We ran PET-OMat-S (machine-learned potential) on tetragonal PbSn$_{4}$Te$_{5}$ (#139) and found that its average volume per atom is 33 Å³/atom. When unstrained Ta2O5 (phase not stated) is measured, the band gap is 3.9 eV. When orthorhombic Ta$_{2}$O$_{5}$ (#65) (+2.25% equibiaxial strain in (001)) is calculated with WC, the calculated band gap is 2.1 eV. We ran DFT-PBE on tetragonal TiCo$_{2}$Al (#123) ([001] axis strained uniaxially by -2.4%) and found that its DOS near E$_{F}$ (about ±0.2 eV) is 0.657 states/eV per atom, its average band velocity magnitude at E$_{F}$ is 3.033 10⁵ m/s, its total energy per atom referenced to zero strain is 5.900 meV/atom and its σ (uniaxial, tension positive) is -6.642 GPa. When trigonal HgO (#152) is calculated with MACE-MPA-0 (machine-learned potential), the Debye temperature Θ$_{D}$ from the average sound velocity is 149.0 K. We ran optB88-vdW on A15 Ta3Ge (Pm-3n) and found that its DOS near E$_{F}$ (about ±0.2 eV) is 1.138 states/eV per atom. When orthorhombic V$_{2}$H (#21) (-2.4% equibiaxial strain in (100)) is calculated with DFT-PBE, the DOS near E$_{F}$ (about ±0.2 eV) is 0.659 states/eV per atom, the average band velocity magnitude at E$_{F}$ is 3.255 10⁵ m/s, the total energy per atom referenced to zero strain is 12.54 meV/atom and the half-trace of the in-plane stress tensor (compression negative) is -8.893 GPa. When monoclinic PdNiGeSi (#6) is calculated with SevenNet-l3i5 (machine-learned potential), the average volume per atom is 14 Å³/atom. We ran DFT-PBE on tetragonal YPt$_{2}$Ga$_{2}$ (#139) (-4.5% equibiaxial strain in (110)) and found that its average volume per atom is 19 Å³/atom. We ran PET-OMat-S (machine-learned potential) on double perovskite Ba$_{2}$LuNbO$_{6}$ and found that its polycrystalline longitudinal sound velocity is 6.017 km/s, its transverse sound velocity v$_{t}$ of the polycrystalline aggregate is 3.500 km/s and its Debye temperature Θ$_{D}$ from the average sound velocity is 467.4 K. Experimentally, unstrained H2O (ice, P63/mmc) has an optical gap of 7.4 eV (ultraviolet absorption edge). We ran HSE06@PBE on ice VIII (H$_{2}$O) (-0.5% equibiaxial strain in (001)) and found that its calculated minimum direct band gap is 7.562 eV. When trigonal Zn$_{4}$S$_{2}$SeTe (#156) (ordered P3m1 structure with 20% unlike-atom pairs) is calculated with DFT-PBE, the calculated band gap is 0.3 eV. When MoSi2 (I4/mmm) is measured, the Young's modulus is 407 GPa (ceramic, sintered). When MoSi2 (tetragonal, I4/mmm) is measured, the shear modulus is 164.8 GPa (about 95% dense, 5.991 g/cc). We ran DFT-r2SCAN on beta-MoSi$_{2}$ (#180) and found that its Voigt–Reuss–Hill shear modulus is 164.2 GPa, its Hill Young's modulus E$_{H}$ is 395.2 GPa, its elastic modulus C$_{11}$ is 440.7 GPa, its elastic modulus C$_{12}$ is 76.29 GPa and its elastic modulus C$_{13}$ is 130.1 GPa. We ran DFT (LDA) on Cr2In (I4/mmm) (remark: without LO-TO splitting) and found that its highest phonon wavenumber at q = 0 (without LO–TO splitting) is 355 cm-1. We ran DFT (LDA) on monoclinic HfTa$_{3}$Si$_{2}$Ge$_{2}$ (#6) (at 3 GPa) and found that its DOS near E$_{F}$ (about ±0.2 eV) is 0.541 states/eV per atom. We ran DFT-r2SCAN on trigonal InGaP$_{2}$ (#156) (+1.2% equibiaxial strain in (0001)) and found that its average volume per atom is 23 Å³/atom. We ran PET-OMat-S (machine-learned potential) on hcp Ir (#194) (at 15 GPa) (remark: without LO-TO splitting) and found that its highest phonon wavenumber at q = 0 (without LO–TO splitting) is 217 cm-1. We ran DFT (LDA) on monoclinic ZrTiO$_{4}$ (#8) and found that its average volume per atom is 13 Å³/atom. When cubic KCaZrBiO$_{6}$ (#216) (in the KCaZrNbO$_{6}$ lattice) is calculated with DFT-PBEsol, the m$_{e}$* is 0.35 m_0. When TaWCN (Pmm2) is calculated with MS2, the average volume per atom is 11 Å³/atom. When triclinic Li$_{2}$BiAsF$_{12}$ (#2) ([001] axis strained uniaxially by -1%) is calculated with vdW-DF, the m$_{e}$* is 2.06 m_0. We ran GFN1-xTB (tight binding) on Ga3AlAs3Sb (Cm) (+5.4% shear strain between [010] and [100]) and found that its total energy per atom referenced to zero strain is 4.563 meV/atom and its shear stress τ is 1.106 GPa. Experiment gives Pb0.5Sr0.5TiO3 (alloy) an optical gap of 3.55 eV (film). When SrPbTi2O6 (Pmm2) (+1.6% biaxial strain in the (100) plane) is calculated with DFT-PBEsol, the calculated band gap is 2.0 eV. We ran DFT-PBE on Ni4GeSi3 (Pm) (+1.6% uniaxial strain along [001], other dimensions held) and found that its DOS near E$_{F}$ (about ±0.2 eV) is 0.319 states/eV per atom, its total energy per atom referenced to zero strain is 1.968 meV/atom and its σ (uniaxial, tension positive) is 3.052 GPa. When PtGe (F-43m) is calculated with DFT-PBE, the crystal density is 10.02 g/cm³, the average nearest-neighbor distance is 2.434 angstrom, the unit-cell edge length a is 5.621 angstrom and the mean Pt-site bond distance (CN = 4) is 2.434 angstrom. We ran DFT (LDA) on cubic RbPbBr$_{3}$ and found that its m$_{e}$* is 0.17 m_0. We ran DFT (LDA) on GeReS2Se2 (P3m1) (on the lattice of PdReS2Se2) and found that its net magnetization is 0.1 μB per atom. When TaW2ReS8 (P-6m2) is calculated with DFT-PBE, the DOS near E$_{F}$ (about ±0.4 eV) is 0.364 states/eV per atom, the spin polarisation near the Fermi level is 13.59 % and the max. atomic spin moment m$_{s}$ is 0.500 μ_B. When monoclinic GaAl$_{2}$BN$_{4}$ (#6) is calculated with DFT-r2SCAN, the hole effective mass (harmonic mean over directions) is 0.620 m_0. When rhombohedral Pb$_{3}$Sn$_{2}$S$_{2}$Se$_{3}$ (#160) is calculated with MACE-MPA-0 (machine-learned potential), the average volume per atom is 28 Å³/atom. When trigonal Al$_{3}$B$_{5}$N$_{8}$ (#156) is calculated with PBE+D3(BJ), the average volume per atom is 10 Å³/atom. When monoclinic ZnAl$_{6}$SiN$_{8}$ (#6) (+1.5% equibiaxial strain in (010)) is calculated with PBEsol+D3(BJ), the calculated minimum direct band gap is 3.479 eV. When cubic In$_{3}$BP$_{4}$ (#215) (at 1 GPa) is calculated with DFT-PBE, the average volume per atom is 22 Å³/atom.